Q: What does r²SCAN with semicore states give for the 84 O atoms in amorphous indium zinc oxide with an atomic In:Zn ratio of 1:2 (pristine, quenched model 3) (remark: such values missed their lab check; a learned potential made the glass)?
A: The average magnitude of the ¹⁷O quadrupole coupling constant C_Q over all O atoms is 2.21 MHz, the site-averaged magnitude of the ¹⁷O NMR quadrupolar coupling C_Q (3 sites with 3 metal atoms in the first coordination shell) is 3.97 MHz, the site-averaged magnitude of the ¹⁷O NMR quadrupolar coupling C_Q (76 sites with 4 metal atoms in the first coordination shell) is 2.13 MHz and the site-averaged magnitude of the ¹⁷O NMR quadrupolar coupling C_Q (5 sites with 5 metal atoms in the first coordination shell) is 2.28 MHz.

Q: What does LAK on r²SCAN geometries give for the 108 O atoms in amorphous indium gallium oxide with an atomic In:Ga ratio of 1:1 (pristine, quenched model 8) (remark: such values missed their lab check; a learned potential made the glass)?
A: The average magnitude of the ¹⁷O quadrupole coupling constant C_Q over all O atoms is 3.84 MHz, the site-averaged magnitude of the ¹⁷O NMR quadrupolar coupling C_Q (70 sites with 3 metal atoms in the first coordination shell) is 4.48 MHz and the site-averaged magnitude of the ¹⁷O NMR quadrupolar coupling C_Q (37 sites with 4 metal atoms in the first coordination shell) is 2.59 MHz.